Task: estimate the r2SCAN+rVV10 result for K₂TiV₂O₈ (No. 164).
Answer: V/N 17.2 Å³/atom

Task: estimate the r2SCAN result for Na₂IrO₄ (No. 2).
Answer: computed smallest valence-to-conduction band separation at the same k-point 1.01 eV